At the r²SCAN level, TiPd2Au2 (C2/m) shows an interband ε2 (3 eV) of 25 and an interband ε2 (5 eV) of 5.1.